DFT results

Formula & Symmetry & Case & Method & Remark & Result & experimental value \\
\hline
PbInNb16Si6C8 (0001) & P-6m2, no. 187 & - & DFT (r2SCAN) & - & surface energy σ 1.2 J/m^2 & - \\
Cs2Cd2O3 (cesium cadmium oxide) & P21/m, no. 11 & - & r²SCANh & - & magnetization M 0.0 μ_B/atom & - \\
vanadium pentafluoride (VF5) & P-4, no. 81 & - & hybrid DFT (HSE06) & - & theoretical smallest direct gap 4.88 eV & - \\
Ba4SrAs4 (barium strontium arsenide) & Cmce, no. 64 & - & DFT (r2SCAN) & - & heat of formation -1.4 eV per atom & - \\
NaAlTe2 (sodium aluminum telluride) & I-42d, no. 122 & (101) surface plane, atoms: as cut, against: water & band alignment in G0W0 (on r²SCAN's bands) & from the mean of two faces 2.0 eV apart & E_vac − E_VBM at the G0W0 level 5.65 eV; E_vac − E_CBM (G_0W_0) 1.88 eV; E_CBM − E(H⁺/H₂) at pH 7 (G0W0, vacuum energy scale) 2.14 eV; G0W0 driving force for oxygen evolution at pH 7 0.39 eV; minimum band-edge margin for straddling the water redox potentials at neutral pH at the G₀W₀ level 0.39 eV & - \\
silicon carbide (SiC) & Iba2, no. 45 & - & hybrid DFT (HSE06) & - & heat of formation -0.1 eV per atom & SiC (phase not stated): formation enthalpy = -0.325 eV/atom (298 K) \\
Sm2IrB3 & P6/mmm & (10-11) surface & DFT (r2SCAN) & - & surface energy σ 1.1 J/m^2 & - \\
Ni2Sn5 intermetallic & I4/m, no. 87 & - & DFT (r2SCAN) & - & incompressibility 81 GPa & - \\
Mg7Ni4V4O17 (magnesium nickel vanadium oxide) & P-1, no. 2 & - & hybrid DFT (HSE06) & - & magnetization M 0.0 μ_B/atom & - \\
NiRh8 & I4/mmm & - & DFT (r2SCAN) & - & site magnetic moment (max.) 0.76 Bohr magnetons; J_s 0.00 T; magnitude of the spin polarization at the Fermi level 0.00 %; energy by which FM order is favored over the best competing order -14 meV per magnetic atom & - \\
Be10Ge3Te16 & P-43n & (210) surface & r²SCAN+rVV10 & perhaps lowered by a distortion & surface energy σ 0.6 J/m^2 & - \\
Ba2InBi2F (barium indium bismuth fluoride) & P212121, no. 19 & (012) surface plane & r²SCAN+rVV10 & - & ionization potential (IP) 3.8 eV & - \\
Zr4Ti2TaMoSe16 & C2/m & - & r²SCAN+rVV10 & - & heat of formation -1.3 eV per atom & - \\
PdGe2 (palladium germanide) & Cmce, no. 64 & - & DFT (r2SCAN) & - & V/N 17 Å3/atom & - \\
cesium magnesium chloride (CsMgCl3) & P63/mmc, no. 194 & - & r²SCAN+rVV10 & - & ρ 3.21 g/cm³; ΔE vs. competing phases -27 meV per atom; atomization energy per atom 3.64 eV per atom & density = 3.07 g/cm³ (hexagonal, CsNiCl3 type, single crystal, directly measured density) \\
CuZn2ScO4 & P-3m1 & - & DFT (r2SCAN) & - & incompressibility 150 GPa & - \\